Zn2AsBr (space group I-42d) by r2SCAN+rVV10 -> m* of holes parallel to the (001) plane 0.71 m_0, effective hole mass along the crystallographic c axis 0.95 m_0
YCaAsS (space group R3m) by DFT (r2SCAN) -> bulk modulus B 66 GPa
AlIr3La2Si4 (space group P-4m2) by DFT (r2SCAN) -> ε″ (interband, 3 eV) 11, ε″ (interband, 5 eV) 11
Ga3IrLa8 (space group P63mc) by DFT (r2SCAN) -> 5d orbital population per La atom (occupied states) 2.2, DOS-weighted average of E − E_F over occupied La 5d states -1.60 eV, 4f orbital population per La atom (occupied states) 0.2, DOS-weighted average of E − E_F over occupied La 4f states -1.29 eV, 5d orbital population per Ir atom (occupied states) 7.8, DOS-weighted average of E − E_F over occupied Ir 5d states -2.97 eV
PbCo2Lu2 (space group Cmmm) by DFT (r2SCAN) -> Lu 5d contribution to N(E_F) in states per eV per Lu atom 0.23, Lu 4f contribution to N(E_F) in states per eV per Lu atom 0.001, Co 3d contribution to N(E_F) in states per eV per Co atom 0.17, Pb 6s contribution to N(E_F) in states per eV per Pb atom 0.014, Pb 6p contribution to N(E_F) in states per eV per Pb atom 0.29
VZnP2O7 (space group P-1) by r2SCAN+U -> conduction-band effective mass 0.54 m_0
Al2ZnW (space group I4/mmm) by DFT (r2SCAN) -> volume 14.6 Å3/atom
Au4MgCa (space group C2/m) by DFT (r2SCAN) -> principal component of the electric field gradient at the calcium site -0.80 ×10²¹ V/m², Ca quadrupolar asymmetry parameter η_Q 0.13, Ca NQCC (absolute value) 0.792 MHz, highest-frequency Ca NQR line 0.169 MHz, principal component of the electric field gradient at the magnesium site 0.14 ×10²¹ V/m², Mg quadrupolar asymmetry parameter η_Q 0.76
Mg8Sc3 (space group R-3m) by DFT (r2SCAN) -> Sc 3d contribution to N(E_F) in states per eV per Sc atom 1.26
TaNi5Zn2 (space group I4/mmm) by DFT (r2SCAN) -> mean ε2 over 800–2500 nm (interband only, no Drude term) 34
U2CeLi3S6 (space group C2/m) by DFT (r2SCAN) -> Bader volume averaged over Li sites 4.0 Å³, Bader volume averaged over Ce sites 20.1 Å³, Bader volume averaged over U sites 20.8 Å³, Bader volume averaged over S sites 31.3 Å³
Pt2YSi2 (space group I4/mmm) by DFT (r2SCAN) (remark: elastically unstable) -> C11 223 GPa, C12 71.6 GPa, C13 148 GPa, C33 265 GPa, C44 73.1 GPa, C66 -14.2 GPa
WBaTl2F8 (space group P-1) by hybrid DFT (HSE06) -> magnitude of the largest W magnetic moment within atomic spheres 0.90 μ_B
Sc3AsO7 (space group C2221) by DFT (r2SCAN) -> Bader partial charge averaged over Sc sites 2.13 e, Bader partial charge averaged over As sites 2.94 e, Bader partial charge averaged over O sites -1.33 e
WPd14Cu (space group P4/mmm) by DFT (r2SCAN) -> hyperbolic bandwidth 0.00 eV, mean ε2 over 800–2500 nm (interband only, no Drude term) 72
Ti5Hf (space group Immm) by DFT (r2SCAN) -> spectral reflectance R(λ) at 450 nm 53 %, spectral reflectance R(λ) at 550 nm 58 %, spectral reflectance R(λ) at 633 nm 60 %, spectral reflectance R(λ) at 650 nm 60 %